Simulation summary

Crystal; Symmetry; Case; Functional; Remark; Result
MgZnO2 (Pmc21) with Ta on 6.25% of the Mg sites (1.3×10²¹ cm⁻³); -; ordered alloy, periodic array of neutral dopants, at the undoped r2SCAN lattice, site symmetry 1, no spin-orbit coupling; DFT-r2SCAN; "not checked against measurements; another form is close in energy, and other methods may prefer it"; "shift of the valence band edge on doping (aligned at the host's cores) -0.050 eV; spectral weight kept by the valence band edge 81 %; share of the valence band edge on Ta 0.5 %"
Mo2C; Pbcn, No. 60; Au replacing C, chemical-potential range limited by precipitation of the pure elements or by vacancies forming spontaneously, without other compounds as competing phases; RPBE on r2SCAN geometries; not checked against measurements; "solution energy (Mo-rich, Au from bulk Au) 6.14 eV; solution energy (C-rich, Au from bulk Au) 6.69 eV"
monoclinic Ga2O3; -; Sb replacing Ga, charge +1, spin 1/2, on the Ga site with 6 O at a mean 2.00 Å, about Cs symmetry, nucleus: O with 3 Ga at 1.89 to 2.15 Å and 1 Sb at 2.09 Å, 2.09 Å from the atom with the most spin; r2SCAN on HSE06 geometries; "this charge is never the stable one; in a test radical the isotropic part was over 25% off the all-electron value"; "isotropic ¹⁷O hyperfine coupling a -84.1 MHz; axial ¹⁷O hyperfine coupling b (A∥ = a + 2b) -12.1 MHz"
amorphous gallium zinc oxide with an atomic Ga:Zn ratio of 2:1; -; "O atom (bonded to 2 Ga; 3.20 Å from the defect) at an O vacancy holding one H (charge +1; as H on metal; the missing O was bonded to 3 Ga; nearest metals Ga at 1.8 Å, Ga at 1.9 Å, Ga at 2.9 Å, Ga at 3.5 Å and Zn at 3.5 Å)"; LAK on r2SCAN geometries; "such values missed their lab check; a learned potential made the glass"; quadrupole coupling C_Q of ¹⁷O 4.73 MHz
B_Si–H complex near the SiO2/Si(001) interface (model 3); -; 7.7 Å on the silicon side of interface no. 1; DFT-HSE06; "one site in one model; shallow levels aren't counted"; stable charge across the gap of Si 0.00 e
monoclinic ZrO2; P21/c; Ir on Zr's site, charge +3, spin 2, about C1 symmetry, nucleus: Zr with 7 O at 2.04 to 2.26 Å, 3.23 Å from the atom with the most spin; DFT-HSE06; "hardly checked against measurements for such a metal; the isotropic part lacks core polarization"; axial ⁹¹Zr hyperfine coupling b (A∥ = a + 2b) -0.85 MHz
the reaction CH3CH(CH3)NH2* → CH3CH(CH3)NH* + H* on Ni/Si-terminated NiSi(010) (axes b < a < c); -; -; harmonic transition-state theory on optB88-vdW//rev-vdW-DF2; the same calculation in rev-vdW-DF2 missed its lab check on barriers; "log10 of the forward rate constant in s⁻¹ (200 °C) 7.5; log10 of the forward rate constant in s⁻¹ (300 °C) 8.4; log10 of the forward rate constant in s⁻¹ (400 °C) 9.1; log10 of the backward rate constant in s⁻¹ (300 °C, per site at unit coverages) 4.6; log10 of the reaction probability per collision from the gas (300 °C) 0.0"
bare Ge(100), with buckled dimers (p(2×2)); -; Si atom (bonded to H and 3 N) of intact adsorbed SiH(NMe2)3, coverage 0.78 per nm²; PBEsol ΔSCF on r2SCAN+rVV10 geometries; not checked against measurements; core-level Si 2p3/2 binding-energy shift (relative to Si bonded to H and 3 N in gaseous SiH(NMe2)3) 1.13 eV
GeSe glass; -; one Ar atom, at rest in the deepest energy well of a single cell, centered 3.36 Å from the closest atom of the undisturbed matrix, with a closest contact of 3.46 Å between Ar and Se; r2SCAN+rVV10; a learned potential made the glass; "Bader charge of Ar -0.04 e; largest displacement of an atom of the glass 0.20 Å; strain energy of the glass 0.02 eV"
amorphous oxide with a metal composition of In:Ga:Zn = 1:4:1; -; "O atom (bonded to 1 In, 1 Ga and 1 Zn; 3.51 Å from the defect) at an O vacancy holding one H (charge -1; as H on metal; the missing O was bonded to 1 In and 2 Ga; nearest metals In at 1.8 Å, Ga at 1.8 Å, Ga at 2.4 Å, Ga at 3.2 Å and Ga at 3.3 Å)"; DFT-r2SCAN; "such values missed their lab check; a learned potential made the glass; metals trap two of the electrons, and in HSE06 such forms are almost never as stable as charge +1"; "quadrupole coupling C_Q of ¹⁷O -3.85 MHz; field-gradient asymmetry η 0.82"
tetragonal (P42/nmc) HfO2 with Al on 6.25% of the cation sites and Mo on 3.12% of the cation sites; -; stress-free, one quasi-random Hf29Al2MoO64 cell; r2SCAN+rVV10; the tetragonal cell is distorted, and is tetragonal only on average; "effective coordination number of O 3.0; mean bond length of O 2.080 Å"
aqueous-phase H2SO5 oxidation of the Si-Si bond in Si(OH)F-Si on a silicon (100) surface modeled by an edge of a ten-atom silicon cage with H termination; -; stepwise oxidation mechanism, with 3 additional explicit waters, etchant as a preformed complex at 1 M; ωB97M-V/SMD//B3LYP-D4; this method missed its lab check; "electronic energy of the reactant complex relative to the separated reactants -41.7 kJ/mol; electronic energy of the first transition state relative to the separated reactants (Si-O forms and H transfer) 2.9 kJ/mol; electronic energy of the intermediate relative to the separated reactants (adduct) -11.8 kJ/mol; electronic energy of the second transition state relative to the separated reactants (Si-O forms, Si-Si breaks, O-O breaks and H transfer) 3.0 kJ/mol; electronic energy of the product complex relative to the separated reactants -572.5 kJ/mol"
4H-SiC; -; Mg–C complex (Mg_Si–C_i), 4H polytype, charge -1, spin 1/2, on the quasi-cubic site of Si, about Cs symmetry, nucleus: Si with 5 C at 1.85 to 1.95 Å, 1.95 Å from the atom with the most spin; r2SCAN on HSE06 geometries; -; net spin on the atom (in its Voronoi cell) 0.049 electrons
GeS2 glass; -; reaction Ge-S + H2 → Ge-H + H-S of one molecule with one Ge-S bond, one scissile bond of 2.25 Å selected for a low-lying transition state, with 4 S around the target Ge and 2 Ge around the leaving S, whose other bond is at 104° to it; r2SCAN on r2SCAN+rVV10 geometries; "barely checked against measurements; a learned potential made the glass; other bonds change too; probably about 0.2 eV too low, to judge by coupled cluster on molecules; the highest of 2 saddles; the molecule is no longer intact at the start; a higher saddle may lie on the way"; activation barrier (from the molecule's lowest state beside the bond) 0.81 eV
HfAl2O5 glass; -; reaction Hf-O + H2 → Hf-H + H-O of one molecule with one Hf-O bond, 2.07 Å bond (low-product choice), Hf attacked with 7 O neighbours, leaving O with 2 Al and 1 Hf neighbours at 103° and 104° to the bond; r2SCAN+rVV10; "not checked against measurements; a learned potential made the glass; the search is unsure in glasses with a metal"; energy of the molecule beside the bond before it reacts (relative to the free gas and the empty glass) 0.54 eV
HfC; Fm-3m, No. 225; (100)-oriented surface, 16.2 Å thick slab, relaxed (1×1) surface cell, cleaved between planes 2.32 Å apart, both surfaces terminated by Hf and C, C atom 2.30 Å below the topmost atom; DFT-r2SCAN; -; "outward displacement from the bulk site 0.02 Å; lateral displacement from the bulk site 0.00 Å; Bader charge -2.03 e; shortest C-Hf distance 2.219 Å"